When Mg2Pt5As2 [P4/mmm] is calculated with MS-B86bl, the volume is 17 A^3/atom.
When Cu substituting for Pd (next to 2 Ga, 8 Pd and 2 Zr) in ZrPd6Ga [P4/mmm] (1 in 24) is calculated with HSE12s (remark: doubtful), the DOS within ~0.4 eV of E_F is 0.158 states/eV per atom.
When thallium on the aluminum site (Tl(Al)) in Al2 Ga1 Y1 [P4/mmm, tetragonal] (1/16 substitution) is calculated with HSE06, the DOS within ~0.4 eV of E_F is 0.304 states/eV per atom.
We ran HSE06 on an Al2 Cu2 Pt1(11-20) slab [P3m1, trigonal] (slab thickness = 4.1 Å) and found that its vacuum work function is 4.4 eV.
When the (010) surface of IrIn3 [Cmcm] (9.6 Å film) is calculated with r²SCAN+D3(BJ)-ATM, the vacuum work function is 4.0 eV.
We ran PBEsol on an Al1 Ti1(0 0 1) slab [I4_1/amd, tetragonal] (slab thickness = 13.1 Å) and found that its vacuum work function is 4.2 eV.
We ran HSEsol on a Ni5 Pt4(1 0 0) slab [I4/mmm, tetragonal] (slab thickness = 3.9 Å) (remark: doubtful: the cells may be in different spin or electronic states, so their differences needn't come from the stated change) and found that its DOS within ~0.2 eV of E_F is 0.326 states/eV per atom, its spin polarization near E_F is -17.69 % and its maximum local spin moment is 1.275 μ_B.
When nickel on the platinum site (Ni(Pt)) (14-fold site) in Mg4 Pt3 [R-3m, rhombohedral] (1/12 substitution) is calculated with PBEsol, the DOS within ~0.4 eV of E_F is 0.342 states/eV per atom.
We ran HSE12 on gallium on the zinc site (Ga(Zn)) in Ag1 Cu1 Ge1 Te4 Zn1 [I-4, tetragonal] (1/5 substitution) and found that its DOS within ~0.4 eV of E_F is 0.127 states/eV per atom.
We ran r²SCAN on InAl4As2Sb3 [Cm] and found that its directionally averaged hole effective mass (harmonic mean) is 0.205 m0.
We ran PET-OMAD-S+D3(BJ) (machine-learned potential) on a Cd1 Se2 Te1 Zn2(11-20) slab [P3m1, trigonal] (slab thickness = 6.3 Å) and found that its E_surf is 0.6 J m⁻².
We ran PBEsol on Ti5NbC2As2 [Amm2] and found that its DOS within ~0.4 eV of E_F is 0.459 states/eV per atom and its mixing enthalpy with respect to Cmcm Nb3CAs and Cmcm Ti3CAs is -9.577 meV atom⁻¹.
We ran vdW-DF3-opt1 on Y5Rh2Ag [Fmmm] and found that its DOS within ~0.4 eV of E_F is 0.933 states/eV per atom.
We ran r²SCAN+rVV10 on fluorine on the nitrogen site (F(N)) (next to 2 Nb, 1 Ti and 3 W) in N4 Nb1 Ti1 W2 [Amm2, orthorhombic] (1/12 substitution) and found that its DOS within ~0.4 eV of E_F is 0.257 states/eV per atom.
When Be2 P4 Si1 Sn1 [I-4, tetragonal] is calculated with GW (G0W0@r²SCAN), the calculated E_g is 1.8 eV.
We ran MACE-MPA-0 (machine-learned potential) on Ge1 Mg2 O6 Si1 [C2/m, monoclinic] and found that its volume is 9 A^3/atom.